A neutral cobalt-on-copper antisite defect in Zr-Co-Cu compound ZrCoCu$_{2}$ (space group I4/mmm) (36-atom cell) was studied in HSE06, where its density of states within about 0.4 eV of the Fermi level equals 0.240 states/eV per atom.

Mn2ZnGa (space group P4/mmm) was studied in r2SCAN, where its density of states within about 0.4 eV of the Fermi level equals 0.552 states/eV per atom, its spin polarisation near the Fermi level equals -35.25 % and its largest spin moment on one atom equals 3.356 μB.